- CdMgPI (P3m1): PET-OMAD-S+D3(BJ) (machine-learned potential) B0 31 GPa